formula & theory & remark & result \\
\hline
ζ-Fe2N-type W$_2$C (101)–Cu (111) interface & r2SCAN+rVV10 & - & work of separation 3.44 J m⁻²; min(W$_{sep}$, 2γ_metal) 3.44 J m⁻²; interlayer distance at the interface 1.76 Å \\
Fm-3m Cs2PbCl6(110) on R3m GeTe(11-20) & r2SCAN+rVV10 & - & work of separation 0.68 J m⁻²; d$_{min}$ (film–substrate) 2.31 Å; dipole potential step across the interface 0.77 eV \\
VN (100)/ScPd$_3$ (100) junction & r2SCAN+rVV10 & - & work of separation 2.79 J m⁻²; d$_{min}$ (film–substrate) 2.11 Å; Φ(VN) − Φ(ScPd$_3$) -0.36 eV \\
P-6m2 WN(10-10) on I4/mmm Y2BiO2(103) & r2SCAN+rVV10 & - & work of separation 1.38 J m⁻²; d$_{min}$ (film–substrate) 2.04 Å; Φ(WN) − Φ(Y$_2$BiO$_2$) 1.54 eV \\
MoB (001)/NdPdBi (100) junction & r2SCAN+rVV10 & this method failed a lab check: work of separation & work of separation 2.05 J m⁻² \\
CuCl (100)/BaO$_2$ (001) junction & r2SCAN+rVV10 & - & work of separation 0.50 J m⁻²; d$_{min}$ (film–substrate) 2.09 Å; dipole potential step across the interface 1.25 eV \\
Ag(001) on MgGa2O4(001) (spinel structure) & r2SCAN+rVV10 & this method failed a lab check: a work of adhesion's change between two substrates & work of separation 0.87 J m⁻²; min(W$_{sep}$, 2γ_metal) 0.87 J m⁻²; contact angle 109 deg \\
R-3m LiPb(10-11) on Fm-3m TiC(100) & r2SCAN+rVV10 & - & work of separation 1.37 J m⁻²; d$_{min}$ (film–substrate) 2.13 Å; Φ(LiPb) − Φ(TiC) -1.89 eV \\
niobium monoxide-type NbO (110)–Mo (110) interface & r2SCAN+rVV10 & - & work of separation 3.68 J m⁻²; min(W$_{sep}$, 2γ_metal) 3.68 J m⁻²; contact angle 85 deg; interlayer distance at the interface 1.79 Å \\
cubic ZrO$_2$ (111)/Ac$_2$O$_3$ (0001) junction & r2SCAN+rVV10 & - & work of separation 1.16 J m⁻²; d$_{min}$ (film–substrate) 1.98 Å; dipole potential step across the interface 0.52 eV \\
P4/mmm MnIr(112) on Fm-3m Mg2Sn(110) & r2SCAN+rVV10 & this method failed a lab check: work of separation & work of separation 3.00 J m⁻² \\
Sn(100) on CoSi(110) (FeSi structure) & r2SCAN+rVV10 & - & work of separation 1.50 J m⁻²; contact angle 0 deg; interlayer distance at the interface 1.62 Å \\
PtCoO$_2$ (0001)/Bi$_2$Te$_2$Se (0001) junction & r2SCAN+rVV10 & this method failed a lab check: work of separation & work of separation 2.42 J m⁻² \\
W$_2$C (010)/TeO$_2$ (100) junction & r2SCAN+rVV10 & this method failed a lab check: work of separation & work of separation 3.39 J m⁻² \\
ThGe (100)/hexagonal CdS (10$\bar{1}$0) junction & r2SCAN+rVV10 & this method failed a lab check: work of separation & work of separation 1.08 J m⁻² \\
Hf-terminated orthorhombic perovskite-type SrHfO$_3$ (010)–Co (0001) interface & r2SCAN+rVV10 & this method failed a lab check: a work of adhesion's change between two substrates & work of separation 1.46 J m⁻²; min(W$_{sep}$, 2γ_metal) 1.46 J m⁻²; contact angle 115 deg \\
rock salt-type HfN (001)–Sb (0001) interface & r2SCAN+rVV10 & - & work of separation 1.23 J m⁻²; min(W$_{sep}$, 2γ_metal) 0.60 J m⁻²; contact angle 0 deg; interlayer distance at the interface 2.81 Å \\
Th (110)/LuNiSb (110) junction & r2SCAN+rVV10 & this method failed a lab check: work of separation & work of separation 1.99 J m⁻² \\
ZrTe$_2$ (0001)/CaMg$_2$As$_2$ (0001) junction & r2SCAN+rVV10 & this method failed a lab check: work of separation & work of separation 0.48 J m⁻² \\
rhombohedral perovskite-type LaAlO$_3$ (10$\bar{1}$0)–Fe (110) interface & r2SCAN+rVV10 & this method failed a lab check: a work of adhesion's change between two substrates & work of separation 1.16 J m⁻²; min(W$_{sep}$, 2γ_metal) 1.16 J m⁻²; contact angle 126 deg \\
Mo-terminated CuAl2-type Mo$_2$B (001)–Tl (0001) interface & r2SCAN+rVV10 & - & work of separation 2.11 J m⁻²; min(W$_{sep}$, 2γ_metal) 0.94 J m⁻²; contact angle 0 deg; interlayer distance at the interface 2.50 Å \\
BaMoO$_4$ (001)/K$_3$As (10$\bar{1}$1) junction & r2SCAN+rVV10 & - & work of separation 0.42 J m⁻²; d$_{min}$ (film–substrate) 2.58 Å; dipole potential step across the interface 0.90 eV \\
I4/mcm CuAl2(211) on C2/c Y2GeO5(20-1) & r2SCAN+rVV10 & this method failed a lab check: work of separation & work of separation 1.19 J m⁻² \\
NiAl (110)/ScNiSb (110) junction & r2SCAN+rVV10 & this method failed a lab check: work of separation & work of separation 2.28 J m⁻² \\